DFT results

compound	symmetry	method	mean Sc Bader volume [Å3]	mean W Bader volume [Å3]	mean Mn Bader volume [Å3]
Mn8WSc3	P1, #1	r2SCAN meta-GGA	11.5	22.9	16.6